DFT results

Calculations on a pair made of a C-on-Si antisite defect and a H interstitial defect in 4H-SiC (4H polytype, charge 0, spin 1/2, on the hexagonal site of Si, about Cs symmetry, nucleus: Si with 4 C at 1.88 to 1.90 Å, 2.62 Å from the atom with the most spin, mean of 2 alike) with r2SCAN on HSE06 geometries (remark: the isotropic part lacks core polarization) yield an isotropic ²⁹Si hyperfine coupling a of -64.6 MHz and an axial ²⁹Si hyperfine coupling b (A∥ = a + 2b) of -3.60 MHz. Calculations on an O atom (bonded to 1 In and 3 Zn at 1.96 to 2.12 Å) in amorphous InZnO_x (In/Zn = 1/3) (pristine, quenched model 2) with LAK on r2SCAN geometries (remark: such values missed their lab check; a learned potential made the glass) yield a quadrupole coupling C_Q of ¹⁷O of 2.91 MHz. Calculations on a vacuum-separated HfO₂ (111) slab containing 5 cation planes and constructed from the non-centrosymmetric orthorhombic structure (space group Pca2_1) (polar axis along c, under -1.5% biaxial strain, clean surfaces) with one-shot HSE06 on r2SCAN+rVV10 orbitals and geometries (remark: not checked against measurements; the k-mesh can miss a band edge) yield an electron affinity (from the bulk band edge, polarization's positive face) of 0.77 eV and an electron affinity (from the bulk band edge, polarization's negative face) of 3.22 eV. Calculations on a single Ru adatom on Cu(100) under 1.5% of biaxial compression with r2SCAN+rVV10 yield an energy change on exchange with a surface atom of -0.721 eV. Calculations on the gas-phase dissociative electron attachment e⁻ + GeF(dmamp) → GeF⁻ + dmamp (dmamp: 1-dimethylamino-2-methyl-2-propoxo) with ωB97M-V//ωB97X-D3(BJ) (remark: not checked against measurements) yield a thermochemical threshold energy at 0 K of 3.82 eV. Calculations on CH₃CH(CH₃)OH* dissociation to CH₃CH(CH₃)O* and H* on the Ru(0001) surface with 1.9 preadsorbed EtCp ligands per nm² (in-plane cell area 1.59 nm²) with RPBE//rev-vdW-DF2 (remark: the reactant is unbound in this method, so this means little) yield an activation barrier from the adsorbed reactant of 0.67 eV. Calculations on the step MoI* + H* ⟶ HI* + Mo* on the Mo(110) slab with rev-vdW-DF2 (remark: this method puts whole depositions too far uphill) yield a reaction energy (each species adsorbed separately) of 2.33 eV. With scalar-relativistic PBE0, we obtain for a neutral K atom interacting with a neutral Sr atom in vacuum (lowest-lying state found, classical elastic scattering, repulsive part of the interaction, vs. relative kinetic energy) (remark: not checked against measurements) a momentum-transfer cross section (at 100 eV) of 4.53 Å², a momentum-transfer cross section (at 300 eV) of 2.58 Å², a momentum-transfer cross section (at 1000 eV) of 1.24 Å² and a momentum-transfer cross section (at 3000 eV) of 0.591 Å². Calculations on W(C₆H₆)(CO)₂ → W(CO)₂ + C₆H₆ (gas phase) with r2SCAN-D4//ωB97X-D3(BJ) (remark: not checked against measurements) yield a bond dissociation energy at 0 K of 3.40 eV. With PBEsol, we obtain for layered hexagonal (held flat) Ga0.75Sc0.25N with Al on 33.3% of the cation sites (stress-free, one quasi-random Ga20Al16Sc12N48 cell) (remark: not checked against measurements) an energy relative to the wurtzite phase of 180.9 meV per formula unit. Calculations on orthorhombic Pca2_1 Hf₀.₅Zr₀.₅O₂:Al (6.25% of cation sites) with compensating vacancies on 1.56% and additional uncompensated vacancies on 1.56% of the O sites (zero stress, one Hf₁₅Zr₁₅Al₂O₆₂ SQS supercell, coherent switching, oxygen moving across the cation planes, Pbcm pathway) with r2SCAN+rVV10 (remark: not checked against measurements) yield a switching barrier of 143.9 meV per formula unit, an energy of the reversed state relative to the start, with the dopants left in place of 33.0 meV per formula unit and a spontaneous polarization (half the charge switched along c) of 71.5 μC/cm². With r2SCAN, we obtain for N on O's site in amorphous InGaZnO4 of low density (5.24 g/cm³) (at an O site originally bonded to Ga at 1.81 Å, Ga at 1.85 Å, Zn at 2.01 Å) (remark: a learned potential made the glass; not checked against measurements, and a related check on crystals missed; one site in one model; may include the glass's own relaxation; includes a lasting rearrangement of the glass) a transition level above valence band (+1/-1) of 0.61 eV.